| formula | case | method | remark | Ru 3d5/2 BE (vs. E$_F$, one-point calibration to experiment) [eV] | XPS chemical shift of Ru 3d5/2 from the substrate component [eV] |
|---|---|---|---|---|---|
| bare Ru(0001) | surface Ru atom (bonded to 9 Ru, and to Ta of the adsorbate; level with the adsorbate-free surface's top heavy atom) beside intact adsorbed Ta(NMe2)5, coverage 0.99 per nm² | RPBE ΔSCF on r²SCAN+rVV10 geometries | its lab check passed, but had no case like this; at best metastable, as a reacted form is lower | 279.49 | -0.50 |